Compound; Space group; Case; Functional; Remark; MLIP energy of adjacent coadsorbed CH4 fragments (MLIP-relaxed structures) [eV]
B2 CoAl; -; (110) surface; PET-MAD, on structures that it relaxed and DFT didn't; on (110), next to Al and Co; -0.03
Pd4Cu3Si; I4/mmm; (114) surface; PET-MAD, on structures that it relaxed and DFT didn't; on (114), C next to Pd, H to Cu and Pd; 0.38